Within r2SCAN, the (001) surface of CaNiIn2 (Cmcm) (15.0 Å film) is found to have a mean distance to the nearest neighbour of 2.699 Å, a distance between the film's outermost nuclei of 14.18 Å and a shortest distance between two atoms of 2.620 Å.
a (001)-oriented perovskite GdTiO3 surface (t_film = 5.3 Å) was studied in PBEsol, where its mean distance to the nearest neighbour equals 1.978 Å, its distance between the film's outermost nuclei equals 4.344 Å and its shortest distance between two atoms equals 1.839 Å.
Within HSE06, a (100)-oriented CaBe2N2 surface (I4/mcm) (t_film = 8.3 Å) is found to have a mean distance to the nearest neighbour of 1.732 Å, a distance between the film's outermost nuclei of 7.144 Å and a shortest distance between two atoms of 1.507 Å.
Within r2SCAN, a (11-20)-oriented HfNiP surface (P6_3/mmc) (t_film = 5.5 Å) is found to have a mean distance to the nearest neighbour of 2.344 Å, a distance between the film's outermost nuclei of 4.074 Å and a shortest distance between two atoms of 2.145 Å.
A sheet of Sb6S2Se2Te5 (C2/m) (1 layer) was studied in r2SCAN+D3(BJ), where its mean distance to the nearest neighbour equals 2.850 Å, its height between the outermost atoms equals 7.447 Å, its lattice constant a equals 4.128 Å and its lattice constant b equals 21.37 Å.
The (010) surface of La4AuBr5 (C2/m) (6.1 Å film) was studied in r2SCAN, where its mean distance to the nearest neighbour equals 2.992 Å, its distance between the film's outermost nuclei equals 4.650 Å and its shortest distance between two atoms equals 2.864 Å.
a (001)-oriented Hf2TiNi2 surface (Immm) (t_film = 12.6 Å) was studied in r2SCAN, where its mean distance to the nearest neighbour equals 2.479 Å, its distance between the film's outermost nuclei equals 11.46 Å and its shortest distance between two atoms equals 2.364 Å.
A (100) film of La3GeN (about 10 Å thick (on the ordered crystal's own axes), with Lu for the outermost La) was studied in PBEsol, where its mean distance to the nearest neighbour equals 2.495 Å, its height between the outermost atoms equals 8.870 Å and its distance from a replaced site to the nearest atom of the rest of the film equals 2.081 Å.
Within HSE06, the (110) surface of CdSiN2 (I-42d) (13.5 Å film) is found to have a mean distance to the nearest neighbour of 1.842 Å, a distance between the film's outermost nuclei of 12.54 Å and a shortest distance between two atoms of 1.640 Å.
a (11-20)-oriented RuCo3 surface (P-6m2) (t_film = 3.8 Å) was studied in PBEsol, where its mean distance to the nearest neighbour equals 2.344 Å, its distance between the film's outermost nuclei equals 2.453 Å and its shortest distance between two atoms equals 2.288 Å.
The (11-20) surface of Ni2CuAl2 (R3m) (5.3 Å film) was studied in r2SCAN, where its mean distance to the nearest neighbour equals 2.381 Å, its distance between the film's outermost nuclei equals 4.196 Å and its shortest distance between two atoms equals 2.312 Å.
a (10-11)-oriented Co2CuSn4 surface (R-3m) (t_film = 3.5 Å) was studied in r2SCAN, where its mean distance to the nearest neighbour equals 2.489 Å, its distance between the film's outermost nuclei equals 2.020 Å and its shortest distance between two atoms equals 2.457 Å.
Within r2SCAN, a (100)-oriented Rh8In surface (I4/mmm) (t_film = 8.1 Å) is found to have a mean distance to the nearest neighbour of 2.622 Å, a distance between the film's outermost nuclei of 6.630 Å and a shortest distance between two atoms of 2.543 Å.
The (110) surface of PdAl (P213) (13.7 Å film) was studied in r2SCAN, where its mean distance to the nearest neighbour equals 2.533 Å, its distance between the film's outermost nuclei equals 12.99 Å and its shortest distance between two atoms equals 2.493 Å.
The (100) surface of BaIrRhP2 (I-4m2) (5.9 Å film) was studied in r2SCAN, where its mean distance to the nearest neighbour equals 2.476 Å, its distance between the film's outermost nuclei equals 4.710 Å and its shortest distance between two atoms equals 2.211 Å.
a (110)-oriented RuOsTe4 surface (P2/m) (t_film = 12.8 Å) was studied in r2SCAN, where its mean distance to the nearest neighbour equals 2.583 Å, its distance between the film's outermost nuclei equals 10.96 Å and its shortest distance between two atoms equals 2.502 Å.
a (110)-oriented Mg3AuZn2 surface (P4/mmm) (t_film = 7.0 Å) was studied in r2SCAN, where its mean distance to the nearest neighbour equals 2.810 Å, its distance between the film's outermost nuclei equals 4.815 Å and its shortest distance between two atoms equals 2.766 Å.
Within PBEsol, a (11-20)-oriented Co2NiAl surface (R3m) (t_film = 6.4 Å) is found to have a mean distance to the nearest neighbour of 2.361 Å, a distance between the film's outermost nuclei of 5.724 Å and a shortest distance between two atoms of 2.289 Å.
Within r2SCAN, a (110)-oriented RuPtNi3Al5 surface (P4mm) (t_film = 4.2 Å) is found to have a mean distance to the nearest neighbour of 2.471 Å, a distance between the film's outermost nuclei of 2.224 Å and a shortest distance between two atoms of 2.415 Å.
Within r2SCAN, the (100) surface of Re3Ru (Imm2) (4.1 Å film) is found to have a mean distance to the nearest neighbour of 2.500 Å, a distance between the film's outermost nuclei of 2.572 Å and a shortest distance between two atoms of 2.416 Å.
A nanosheet of Sn2HfSiO6 (R3) (3 ML) was studied in r2SCAN+rVV10, where its mean distance to the nearest neighbour equals 1.897 Å, its height between the outermost atoms equals 17.97 Å and its mean spacing of the layers equals 6.819 Å.
Within HSE06, a (010)-oriented CsZnAs surface (C2/m) (t_film = 4.2 Å) is found to have a mean distance to the nearest neighbour of 2.774 Å, a distance between the film's outermost nuclei of 3.656 Å and a shortest distance between two atoms of 2.407 Å.
Within HSE06, the (010) surface of In5Cl3I2 (C2/m) (7.2 Å film) (remark: doubtful: the cell's symmetry or starting geometry may have kept it from a lower structure) is found to have a mean distance to the nearest neighbour of 2.887 Å, a distance between the film's outermost nuclei of 6.404 Å and a shortest distance between two atoms of 2.661 Å.
A film, in (111) orientation, of Mn8N (around 8 angstroms thick, outermost manganese swapped out for iron) was studied in PBEsol (remark: doubtful), where its mean distance to the nearest neighbour equals 2.000 Å, its height between the outermost atoms equals 6.274 Å and its distance from a replaced site to the nearest atom of the rest of the film equals 1.844 Å.
Within r2SCAN, a (10-10)-oriented Mg2LaAu4Zn surface (R-3m) (t_film = 5.2 Å) is found to have a mean distance to the nearest neighbour of 2.706 Å, a distance between the film's outermost nuclei of 5.501 Å and a shortest distance between two atoms of 2.509 Å.
a (010)-oriented BaBi2O6 surface (Fddd) (t_film = 6.1 Å) was studied in HSE06, where its mean distance to the nearest neighbour equals 2.089 Å, its distance between the film's outermost nuclei equals 4.566 Å and its shortest distance between two atoms equals 1.940 Å.
The (110) surface of MgAuIn (F-43m) (6.8 Å film) was studied in r2SCAN, where its mean distance to the nearest neighbour equals 2.748 Å, its distance between the film's outermost nuclei equals 4.792 Å and its shortest distance between two atoms equals 2.696 Å.
Within HSE06, a (010)-oriented SrW2O6 surface (C2/m) (t_film = 13.2 Å) is found to have a mean distance to the nearest neighbour of 1.925 Å, a distance between the film's outermost nuclei of 12.65 Å and a shortest distance between two atoms of 1.760 Å.
Within r2SCAN, a (100)-oriented In8Al surface (I4/mmm) (t_film = 20.3 Å) is found to have a mean distance to the nearest neighbour of 3.131 Å, a distance between the film's outermost nuclei of 18.18 Å and a shortest distance between two atoms of 3.012 Å.
Within PBEsol, a (10-11) film of V7Co6 (about 8 Å thick, with Rh for the outermost Co) (remark: doubtful: the cells may differ in a second way, such as a distortion that only some of them made, so their differences needn't come from the stated change) is found to have a mean distance to the nearest neighbour of 2.363 Å, a height between the outermost atoms of 7.556 Å and a distance from a replaced site to the nearest atom of the rest of the film of 2.459 Å.
a (100)-oriented TiTa2Si2 surface (P4/mbm) (t_film = 9.9 Å) was studied in r2SCAN, where its mean distance to the nearest neighbour equals 2.514 Å, its distance between the film's outermost nuclei equals 8.497 Å and its shortest distance between two atoms equals 2.410 Å.
Within PBEsol, a (101)-oriented PrZnSbO surface (P4/nmm) (t_film = 3.7 Å) is found to have a mean distance to the nearest neighbour of 2.374 Å, a distance between the film's outermost nuclei of 2.813 Å and a shortest distance between two atoms of 2.169 Å.